| crystal | symmetry | system | method | remark | result |
|---|---|---|---|---|---|
| PdAu3Sn6 | P3m1 | -0.8% biaxial strain in the (0001) plane | r²SCAN | doubtful: the average over energy may be far from the value at the Fermi level itself, and can even change the other way | D(E) averaged from about 0.2 eV below to about 0.2 eV above EF 0.397 states/eV per atom |
| NbPt6Ga | P4/mmm, No. 123 | - | HSE | - | D(E) averaged from about 0.2 eV below to about 0.2 eV above EF 0.123 states/eV per atom |
| BaSrIrZn6 | P3m1, No. 156 | - | PET-OMat-S (machine-learned potential) | doubtful: it relaxed to a cell whose proportions differ from the given one's by over 8% | enthalpy of formation -0.20 eV per atom |
| Y3CoAg2 | P4/mmm, No. 123 | - | r²SCAN | - | D(E) averaged from about 0.2 eV below to about 0.2 eV above EF 0.622 states/eV per atom; spin polarization near the Fermi level 12.54 %; polycrystalline shear modulus in the Voigt-Reuss-Hill approximation 34.67 GPa; VRH-averaged elastic modulus E 89.74 GPa; c11 118.4 GPa; c12 43.06 GPa |
| ZrRuFeSn | P4/nmm, No. 129 | - | BLYP | - | calculated band gap 0.00 eV |
| Zr5VC6 | C2/m, No. 12 | (001) plane strained biaxially by -2.25% | r²SCAN | - | a-axis lattice constant 5.540 angstrom; length of lattice vector b 9.598 angstrom; c lattice constant 5.714 angstrom; mass density 6.690 g cm⁻³; average nearest-neighbor distance ⟨dNN⟩ 2.243 angstrom; minimum first-shell distance around Zr 2.287 angstrom |
| Ni2S3 | R-3m | at 4.5 GPa | rev-vdW-DF2 | - | D(E) averaged from about 0.2 eV below to about 0.2 eV above EF 0.374 states/eV per atom |
| Sc3Ir2Hg3 | P-62m | - | HSE | - | compression modulus 112 GPa |